Q: What does r²SCAN+rVV10 give for Ir(100) slab, initially bare, with I surface coverage of 6.8 atoms per square nanometre (1.18 nm² surface cell)?
A: The number of broken back bonds in the cell is 0.

Q: What does PBEsol on HSE06 geometries give for Ta on Zr's site next to interstitial O in monoclinic ZrO2 [P21/c] (charge 0, spin 1/2, about C1 symmetry, nucleus: Zr with 7 O at 2.06 to 2.30 Å, 3.12 Å from the atom with the most spin) (remark: this charge is never the stable one; the isotropic part is numerically unsure by about 3 MHz; the isotropic part lacks core polarization)?
A: The isotropic ⁹¹Zr hyperfine coupling a is 5.32 MHz.

Task: estimate the rev-vdW-DF2 result for outward N transport at the MnP-type RhSi(011) surface terminated by Si (axes b < a < c, weakest-bound atom of a 5.1 N atoms/nm² adlayer (4 per cell), rest left on the surface, from its most stable site within 2.15 Å below the surface to its most stable surface site) (remark: not checked against measurements; the saddle leads to a state with another adatom moved).
Answer: overall barrier (without zero-point energy) 1.15 eV, zero-point correction to the barrier -0.05 eV and rate prefactor (300 °C) 1e+13 s⁻¹

Q: What does HSE06 hybrid DFT give for Al on Si's site next to Ti on Si's site in β-Si3N4 [P63/m] (charge 0, spin 1/2, about C1 symmetry, nucleus: N with 2 Si at 1.77 Å and 1 Al at 1.90 Å, with the most spin)?
A: The principal ¹⁴N hyperfine value (smallest in size) is -9.50 MHz, the principal ¹⁴N hyperfine value (middle in size) is -9.58 MHz, the principal ¹⁴N hyperfine value (largest in size) is 92.6 MHz and the core-polarization part of the isotropic ¹⁴N hyperfine coupling is -33.9 MHz.

Task: estimate the transition-state theory on HSE06-D3(BJ)//r²SCAN+rVV10 result for the reaction GeH3* → GeH2* + H* (decomposition of an adsorbed fragment; the group's H moves to a surface Ge atom that is three or more bonds from its site, and its Ge atom bonds to a surface Ge atom that is two bonds from its site) at the two atoms of one dimer (Ge-GeH3 and Ge-H) on otherwise clean Si(001)-2×1, with its top layer of Ge (2.36 nm² cell) (remark: r2SCAN+rVV10 missed its lab check on barriers; a state with two lone dangling bonds may have a lower, spin-polarized form).
Answer: log10 of the rate constant of crossing the barrier in s⁻¹ (400 °C) 5.3, log10 of the rate constant of crossing the barrier in s⁻¹ (600 °C) 6.9, log10 of the rate constant of crossing the barrier in s⁻¹ (800 °C) 7.8 and log10 of the rate constant of crossing the barrier in s⁻¹ (1000 °C) 8.5

Task: estimate the harmonic transition-state theory on optB88-vdW//rev-vdW-DF2 result for the elementary reaction Si₂Cl₆* → SiCl₂SiCl₃* + Cl* on the Si-terminated (111) surface of C54-phase TiSi₂ at a preadsorbed Br coverage of 8.8 nm⁻² (surface cell area 1.36 nm²) (remark: the same calculation in rev-vdW-DF2 missed its lab check on clean surfaces' barriers; the layer has a lower arrangement that the search missed; the barrier may be too high, as the path starts above the reactants' lowest state; the surface itself rearranges; counts from the reactant's rearranged layer; the top may be too high, as its layer is in a higher form than the reactant's; the search may have missed a lower arrangement of the layer; may include a further rebuilding of the surface; the layer is metastable; the barrier may be too low, as DFT didn't follow the whole path; may be too fast, as any rise to the separated fragments isn't counted).
Answer: log10 of the reaction probability per collision from the gas (300 °C, if the layer doesn't block it) -26.8

Q: What does r²SCAN ΔSCF give for an O atom (neighbours In at 2.06 Å (which has 5 O), In at 2.18 Å (6 O), In at 2.19 Å (5 O), In at 2.25 Å (5 O); 2.39 Å from the defect) at an O vacancy holding two H (charge 0; as two H on metals; the missing O was bonded to 4 In; nearest metals In at 1.9 Å, In at 2.1 Å, In at 2.4 Å, In at 2.6 Å and In at 3.4 Å) in amorphous In-Zn oxide (In:Zn = 2:1) (remark: not checked against measurements; a learned potential made the glass)?
A: The core-level O 1s binding-energy shift (relative to its element's mean in the defect-free film) is 0.31 eV.

Q: What does HSE06 hybrid DFT give for Pt in an interstitial position (Ptᵢ) in MgAl₂O₄ spinel (remark: a lower state may be missing; spin-orbit coupling matters here, and is left out; less sure for a partly filled d or f shell; the host's gap may be too narrow; the guest may have taken a host atom's site; this method missed its lab check)?
A: The transition level above valence band (+4/+2) is 2.26 eV, the transition level below conduction band (+4/+2) is 4.92 eV, the transition level above valence band (0/-2) is 5.74 eV and the transition level below conduction band (0/-2) is 1.45 eV.

Task: estimate the RPBE//rev-vdW-DF2 result for the reaction TaI5* → TaI4* + I* on Al-terminated Al3Ta(110) precovered with 5.0 C2H5 per nm² (1.4 nm² cell) (remark: the layer rearranges into a higher form than its reference, and a lower one may exist; the reactant is unbound in this method, so this means little).
Answer: activation barrier from the adsorbed reactant 0.99 eV

Task: estimate the finite-field PBEsol result for those unreacted O-H bonds that were held in place (5 per cell) around the step O-H* + HfCp(NMe2)3 → O-Hf(NMe2)3* + CpH on α-cristobalite SiO2(101) with 4.9 single silanols per nm² (1.6 nm² cell) (remark: not checked against measurements; the product may have lower forms; each bond is taken as a local mode).
Answer: summed infrared intensity of their stretches (after the step, field normal to the surface) 40 km/mol

Task: estimate the RPBE at r²SCAN's lattice result for Ca on Ga's site next to interstitial F in wurtzite GaN [P63mc] (charge -1, C1 symmetry).
Answer: bond length F-Ga (the shortest at the defect) 2.080 Å

Q: What does r²SCAN+rVV10 give for the ligand transfer Cl* + Zn(C2H5)2 → C2H5* + ZnCl(C2H5), which hands C2H5 to a top La atom (originally bonded to 8 Cl) on LaCl3(10-10) (1.96 nm² cell)?
A: The zero-point correction to the activation barrier (from the adsorbed state) is -0.06 eV, the zero-point correction to the transition-state energy (relative to the separated reactants) is -0.02 eV, the zero-point correction to the adsorption energy before reaction is 0.04 eV and the zero-point correction to the reaction energy (from the separated reactants to the separated products) is -0.02 eV.